First-principles data

monoclinic CdHg6SeTeS5 (#8) by DFT-HSE06 -> energy of mixing from CdHg6SeTe6 and CdHg6SeS6 in the Imm2 structure 9.489 meV/atom
monoclinic CdHg6SeTe2S4 (#8) by r²SCAN-L (remark: doubtful: it includes the strain energy of another functional's geometry) -> energy of mixing from CdHg6SeTe6 and CdHg6SeS6 in the Imm2 structure 9.542 meV/atom